DFT results

PBE0@PBE gives Rb2AgInCl6 double perovskite a computed electronic band gap of 3.13 eV. MACE-MPA-0 (machine-learned potential) gives molybdenum monophosphide (MoP) in P6_3/mmc an E_form of -0.19 eV/atom.